With r²SCAN, we obtain for monoclinic Au2HfSSe2 (C2/m) a mean distance d_avg of the 7 nearest atoms from the Au site of 2.861 Å.